First-principles data

Task: estimate the rev-vdW-DF2 result for (CH3)3CN adsorbed on Mo(110) already carrying 10.7 O adatoms per square nanometre (1.12 nm² cell) (remark: the layer has a lower arrangement that the search missed).
Answer: net Bader charge on the adsorbate -0.74 e, work function change on adsorption -0.50 eV and highest harmonic wavenumber of the adsorbate 3040 cm-1

Task: estimate the r2SCAN+rVV10 result for the reaction N-H* + Si2H6 → N-SiH2(SiH3)* + H2 on amorphous Si3N4 with 4.3 NH2 and 4.3 NH per nm² (1.16 nm² cell) (remark: its edge-sharing tetrahedra may be unusually reactive; one patch of a glass that a learned potential made; the slab has a lower form).
Answer: length of the new Si-N bond in the product 1.72 Å and length of the new H-N bond in the product 1.01 Å

Task: estimate the RPBE + harmonic transition-state theory on rescaled r2SCAN geometries and vibrations result for B interstitial migration in TiSi2 [Fddd] (with a the shortest axis and c the longest, in the fastest direction, along [010], under 1 bar each of B2H6 and H2, as if the solution stayed dilute and no compound formed) (remark: not checked against measurements; beyond the dilute limit, so only a formal value).
Answer: log10 of the permeability in atoms/(m s) (400 °C) 11.4 and log10 of the permeability in atoms/(m s) (800 °C) 17.7

Task: estimate the HSE06-D3(BJ)//r2SCAN+rVV10 result for the etch step (*C)3Si(OH) + HF(g) + H2O(g) → (*C)2SiF(OH) + *CH + H2O(g) (HF breaking the Si-C back bond, with H2O as the proton's relay) on (0001)-oriented 4H-SiC whose topmost Si atoms each carry one OH (0.98 nm² cell) (remark: on the hexagonally stacked one of this polytype's two terraces).
Answer: calculated gap of the thin slab with its surface states (before the step) 3.38 eV, highest occupied level of the slab (before the step, relative to vacuum) -6.29 eV, lowest unoccupied level of the slab (before the step, relative to vacuum) -2.91 eV, calculated gap of the thin slab with its surface states (after the step, with any gaseous product gone) 3.34 eV, highest occupied level of the slab (after the step, with any gaseous product gone, relative to vacuum) -6.52 eV and lowest unoccupied level of the slab (after the step, with any gaseous product gone, relative to vacuum) -3.18 eV

Task: estimate the r2SCAN on r2SCAN+rVV10 geometries result for intact adsorbed 1,2,4-triazole on a-HfO2 with OH coverage of 6.7 nm⁻² (coverage 0.84 per nm²) (remark: one small patch, and a learned potential made the glass).
Answer: shift of the vacuum level by the adsorbate (relative to the adsorbate-free surface) -0.13 eV

Q: What does r2SCAN+rVV10 give for the band of the bend of CH bonded to two C and Hf (the 5th highest in wavenumber of 5 such; 3 modes per cell) at the reacting site before the step O-Hf(C5H5)(NMe2)2* → O-HfH(C5H5)(NMe2)* + MeN=CH2 (earlier: HfCp(NMe2)3 binds at O-H and loses NMe2 as HNMe2) on hydroxylated α-cristobalite SiO2(101) (single silanols, 4.9 OH/nm²) (1.6 nm² cell) (remark: such values missed their lab check in r2SCAN+rVV10)?
A: The harmonic wavenumber of the band's lowest mode is 807 cm-1 and the harmonic wavenumber of the band's highest mode is 827 cm-1.

Q: What does a mean-field microkinetic model on r2SCAN+rVV10//rev-vdW-DF2 (worse than guessing on published processes) give for the thermal ALD recipe for NiAl on NiAl(110) (Al/Ni termination, pulse 1: Ni(iPr-dad)2, pulse 2: AlI3, pulse 3: H2) (doses: 10 Pa for 2 s then 100 Pa for 10 s then 100 Pa for 10 s, with 5 s purges, iPr-dad: 1,4-diisopropyl-1,4-diazabutadiene) (remark: this model missed its lab check; the model has no sink for the precursor's carbon, so any that stays limits growth; self-limited growth)?
A: The net Al growth per cycle (400 °C) is 0.58 atoms/nm² and the net Ni growth per cycle (400 °C) is 0.64 atoms/nm².

Q: What does ωB97X-D3(BJ) give for gaseous InH(OiPr)⁻ (singlet, anion of: hydrido(isopropoxo)indium)?
A: The Hirshfeld charge on the In atom is -0.15 e, the Hirshfeld charge on the lone H on the central In is -0.28 e and the Hirshfeld charge on the isopropoxo ligand is -0.57 e.

Q: What does HSE06 on r2SCAN geometries give for a Zn atom (bonded to 5 O; 3.67 Å from the defect) at interstitial H (charge +1; as a hydroxyl; nearest metals In at 2.6 Å, In at 2.6 Å, Zn at 2.8 Å, Ga at 3.0 Å and Ga at 3.0 Å) in amorphous InGaZnO4 with a low mass density of 5.53 g cm⁻³ (remark: such values missed their lab check; a learned potential made the glass)?
A: The quadrupole coupling C_Q of ⁶⁷Zn is -12.5 MHz.

Q: What does r2SCAN ΔSCF on HSE06 geometries give for a Hf atom (bonded to 6 O at 1.99 to 2.71 Å; 3.6 Å from the defect's centre; 0.7 Å into the amorphous HfO2 from the interface) at an O vacancy (charge +2; 4.1 Å into the amorphous HfO2 from the interface) in a stack of amorphous Al2O3 capped with amorphous HfO2 (remark: atoms' shifts narrowly missed their lab check; one small model of the interface; the frozen core made Hf's shifts 21% too large in test molecules)?
A: The core-level Hf 4f binding-energy shift (relative to the mean line inside the amorphous HfO2 without the defect) is 0.92 eV.

Task: estimate the PBEsol + Boltzmann transport with a constant mean free path result for YRuB2 [Pnma] (r2SCAN structure, axes b < a < c) (remark: the same calculation in r2SCAN missed its lab check).
Answer: ordinary weak-field Hall coefficient at 295 K (negative if electron-like) (field along a) 2.37 ×10⁻¹⁰ m³/C, ordinary weak-field Hall coefficient at 295 K (negative if electron-like) (field along b) 4.52 ×10⁻¹⁰ m³/C, ordinary weak-field Hall coefficient at 295 K (negative if electron-like) (field along c) 3.29 ×10⁻¹⁰ m³/C and ordinary weak-field Hall coefficient at 295 K (negative if electron-like) (averaged over directions) 3.39 ×10⁻¹⁰ m³/C

Q: What does PBE0-D3(BJ) on r2SCAN+rVV10 geometries give for the reaction Si-O + H2 → Si-H + H-O of one molecule with one Si-O bond in non-crystalline Si2N2O (at the bond with the lowest transition state found) (remark: barely checked against measurements; a learned potential made the glass; probably about 0.2 eV too low, to judge by coupled cluster on molecules; the attacked bond doesn't fully break)?
A: The activation barrier (from the molecule's lowest state beside the bond) is 1.66 eV.

Q: What does transition-state theory on PBE0-D3(BJ) give for the gas-phase reaction Sn(OEt)4 + H2O → Sn(OH)(OEt)3 + EtOH (remark: not checked against measurements; the saddle lies below the separated products; the reactants first form a complex; the barrier from the reactants' complex may be much higher)?
A: The log10 of the rate per molecule in s⁻¹ under 100 Pa of the co-reactant (200 °C) is 3.3, the log10 of the rate per molecule in s⁻¹ under 100 Pa of the co-reactant (300 °C) is 3.0 and the log10 of the rate per molecule in s⁻¹ under 100 Pa of the co-reactant (400 °C) is 2.9.

Task: estimate the rev-vdW-DF2 result for Ir(C2H5)(CO)3 on Al/Ir-terminated IrAl(110).
Answer: shortest bond from adsorbate Ir to surface Al 2.43 Å, shortest bond from adsorbate Ir to surface Ir 2.83 Å, shortest bond from adsorbate C to surface Ir 1.91 Å, longest Ir-C bond length within the adsorbate 2.34 Å, C-C bond length within the adsorbate 1.52 Å and longest C-O bond length within the adsorbate 1.18 Å

Task: estimate the RPBE//rev-vdW-DF2 result for CO2 adsorbed on Ru(0001) already carrying 9.8 O adatoms per square nanometre (1.02 nm² cell) (remark: the same calculation in rev-vdW-DF2 missed its lab check on clean surfaces; it binds differently on the clean surface).
Answer: change in adsorption energy from the clean surface (positive if weaker) -0.29 eV

Q: What does r2SCAN on r2SCAN+rVV10 geometries give for one N2 molecule in a-SiCN:H (21 at.% H, Si46N32C26H28) (at one cell's lowest site, centred 2.14 Å from the nearest atom of the undisturbed glass, closest contact N to H 2.34 Å) (remark: not checked against measurements; the glass is a bond-switching model; bonds of the glass change; for the intact gas, which may also react with the glass)?
A: The solution energy (from the free gas, negative if bound) is 0.05 eV.

Task: estimate the rev-vdW-DF2 result for the bond scission of adsorbed SiH2OH that gives SiHOH* and H* on tungsten (110).
Answer: Si-H distance in the transition state (breaking bond) 2.19 Å, magnitude of the transition state's imaginary frequency (rigid slab) 382 cm-1 and net Bader charge on the adsorbate in the transition state -0.56 e

Task: estimate the a collision-limit estimate on r2SCAN-D4//PBE0-D3(BJ) result for the gas-phase reaction GeF4(NH3) → GeF4 + NH3 (remark: not checked against measurements).
Answer: log10 of an upper bound on the high-pressure rate constant in s⁻¹ (200 °C) 8.7, log10 of an upper bound on the high-pressure rate constant in s⁻¹ (300 °C) 10.1 and log10 of an upper bound on the high-pressure rate constant in s⁻¹ (400 °C) 11.1

Task: estimate the scalar-relativistic r2SCAN result for the Zr–Zr pair (neutral atoms, isolated) (lowest electronic state found, the interaction energy over the bare nuclei's repulsion) (remark: not checked against measurements; r2SCAN's free Zr atom has a configuration that isn't the lowest in CCSD(T)).
Answer: screening function (1 Å apart) 0.00853, screening function (1.1 Å apart) 0.00591, screening function (1.2 Å apart) 0.00409, screening function (1.3 Å apart) 0.00277, screening function (1.4 Å apart) 0.00180 and screening function (1.5 Å apart) 0.00112

Q: What does RPBE give for H migration by the interstitial mechanism in Co [Fm-3m] (ferromagnetic, at the highest saddle for diffusion in three dimensions, H next to 3 Co) (remark: rough, from a coarse k-mesh)?
A: The relaxation volume is 2.7 Å³.

Task: estimate the RPBE//rev-vdW-DF2 result for the reaction 1/2 [RhCl(PF3)2]2(g) + 1/4 [AlH(CH3)2]2(g) → Rh(s) + 1/2 Al(CH3)Cl2(g) + 2 PF3(g) + 1/2 CH4(g) (remark: this method missed its lab check, putting depositions too far uphill).
Answer: electronic reaction energy -0.37 eV, reaction free energy with each gas at 1 bar (200 °C) -2.16 eV, reaction free energy with each gas at 1 bar (300 °C) -2.51 eV and reaction free energy with each gas at 1 bar (400 °C) -2.84 eV

Task: estimate the r2SCAN meta-GGA result for a-In-Ga-Zn-O (In:Ga:Zn = 2:1:1) containing an O_i defect (remark: a learned potential made the glass; not checked against measurements, and a related check on crystals missed).
Answer: standard deviation over sites of the transition level (0/-2) 0.22 eV and standard deviation over sites of the transition level above valence band (0/-2) 0.21 eV

Q: What does ωB97M-V//r2SCAN+rVV10 give for the reaction Al(NMe2)2* + F* + HNMe2(g) → Al(NMe2)3* + HF(g) at a top Al atom (originally bonded to 3 O and 3 F) on fluorinated α-Al2O3(0001) with 15.3 F/nm² (1.37 nm² cell) (remark: not checked against measurements; a state may be metastable; the last uptake includes an O atom's return to its site)?
A: The reaction energy of the ligand's uptake is 2.09 eV.

Q: What does r2SCAN-D4//ωB97X-D3(BJ) give for the gas-phase dissociative electron attachment e⁻ + MgI(OH) → Mg(OH)⁻ + I (remark: not checked against measurements)?
A: The thermochemical threshold energy at 0 K is 2.40 eV.

Q: What does HSE06-D3(BJ)//r2SCAN+rVV10 give for the etch step F2(g) → F (on a further Si and a further Si) + F (on the site's neighbour Si), with the surface's Si-Si parted (the first reaction of F2 near the Si-Si dimer bond of (*O)2(*SiF)SiF; O inserted in two of its back bonds) on Si(100)-(2×1), with one F on each dimer atom (1.18 nm² cell) (remark: its k-points omit Γ, so the gap may be too wide)?
A: The calculated gap of the thin slab with its surface states (before the step) is 2.03 eV, the highest occupied level of the slab (before the step, relative to vacuum) is -7.17 eV, the lowest unoccupied level of the slab (before the step, relative to vacuum) is -5.15 eV, the calculated gap of the thin slab with its surface states (at the transition state) is 1.37 eV and the calculated gap of the thin slab with its surface states (with the products adsorbed) is 1.70 eV.

Task: estimate the LAK on r2SCAN geometries result for a Ga atom (bonded to 4 O at 1.82 to 1.88 Å) in amorphous In-Ga-Zn oxide (In:Ga:Zn = 4:2:3) (defect-free, quenched sample 3) (remark: such values missed their lab check; a learned potential made the glass).
Answer: quadrupole coupling C_Q of ⁷¹Ga 14.4 MHz

Q: What does ωB97M-V/SMD//B3LYP-D4 give for the aqueous cleavage of the In-Sb bond of In(OH)2(H2O)-SbH2 (a cluster model of InSb) by OH⁻ (3 further explicit waters, etchant at 1 mol/L, hydrolysis) (remark: this method missed its lab check; includes the metal's uptake of water; the metal may hold too few waters)?
A: The electronic energy of the reactant complex relative to the separated reactants is -117.5 kJ/mol, the electronic energy of the intermediate relative to the separated reactants (with the bond broken and no new group other than water on the metal) is -22.2 kJ/mol, the electronic energy of the second transition state relative to the separated reactants (H transfer) is 28.1 kJ/mol and the electronic energy of the product complex relative to the separated reactants is -42.0 kJ/mol.

Q: What does rev-vdW-DF2 give for a N(CH3)2 overlayer on the Si-terminated (011) face of IrSi (b < a < c axis setting) (1.57 nm² cell) (remark: a forced packing, past saturation)?
A: The work function (5.7 per nm²) is 3.67 eV and the mean Bader charge per adsorbate (5.7 per nm²) is -0.66 e.

Task: estimate the B2GP-PLYP-D3(BJ)//ωB97X-D3(BJ) result for the gas-phase dissociation HfEtCl → HfEt + Cl (remark: not checked against measurements; the spin-orbit correction may lower a closed shell slightly too much).
Answer: bond dissociation energy at 0 K 5.30 eV

Q: What does HSE06 on r2SCAN+rVV10 geometries give for a van der Waals stack of 4 WS2 monolayers arranged as AbA/BcB/CbC/BcB (sites lettered from the bottom, anions in capitals) (remark: not checked against measurements)?
A: The mean electrostatic potential at layer 2's atoms minus layer 1's (from the bottom) is -42.4 mV, the mean electrostatic potential at layer 3's atoms minus layer 2's (from the bottom) is -0.5 mV and the mean electrostatic potential at layer 4's atoms minus layer 3's (from the bottom) is -6.0 mV.

Task: estimate the LAK on r2SCAN geometries result for As-doped Si3Ge (P-4m2, 1.5×10²¹ cm⁻³, 12.5% of Ge sites substituted) (ordered alloy, periodic array of neutral dopants, at the undoped r2SCAN lattice, no spin-orbit coupling) (remark: not checked against measurements).
Answer: calculated band gap of the undoped host 0.929 eV

Q: What does LAK on r2SCAN geometries give for an O atom (bonded to 1 Ga and 2 Zn at 1.80 to 1.96 Å) in amorphous In-Ga-Zn-O (In:Ga:Zn = 1:3:6) (defect-free, quenched sample 1) (remark: such values missed their lab check; a learned potential made the glass)?
A: The quadrupole coupling C_Q of ¹⁷O is 4.12 MHz.